Crystal & Symmetry & Method & Result \\
\hline
rhombohedral Al1 Ga1 Se3 & R-3 & PBEsol & G_Hill 26.34 GPa; VRH-averaged elastic modulus E 70.86 GPa; second-order elastic constant C11 128.5 GPa; second-order elastic constant C12 62.72 GPa; second-order elastic constant C13 44.10 GPa; second-order elastic constant C33 129.4 GPa \\
Au2PdIn & P4/mmm & PET-MAD-S 1.6 (machine-learned potential) & G_Hill 21.40 GPa; VRH-averaged elastic modulus E 60.51 GPa; second-order elastic constant C11 140.3 GPa; second-order elastic constant C12 115.1 GPa; second-order elastic constant C13 103.0 GPa; second-order elastic constant C33 134.9 GPa \\
zinc-blende Sn0.5Ge0.5 & - & LDA & G_Hill 36.99 GPa; VRH-averaged elastic modulus E 90.86 GPa; second-order elastic constant C11 91.75 GPa; second-order elastic constant C12 37.75 GPa; second-order elastic constant C44 45.67 GPa; polycrystalline Poisson's ratio ν (Hill average) 0.228 \\
tetragonal ordered Sc0.5In0.5N & P4/mmm & PET-MAD-S 1.6 (machine-learned potential) & G_Hill 125.2 GPa; VRH-averaged elastic modulus E 309.2 GPa; second-order elastic constant C11 389.4 GPa; second-order elastic constant C12 75.38 GPa; second-order elastic constant C13 124.8 GPa; second-order elastic constant C33 324.8 GPa \\